formula; space group; case; functional; remark; result
Ni₂PtPdCo₂Fe₂; No. 47; (2,2) superlattice; PBE; -; "density of states N(E) averaged over approximately EF ± 0.4 eV 0.766 states/eV per atom; degree of spin polarisation around EF -52.79 %; maximum atom-resolved spin moment 2.942 μ_B"
cubic SrZrO3; Pm-3m; -; PW91; doubtful; orientationally averaged effective hole mass (harmonic average) 1.272 m_e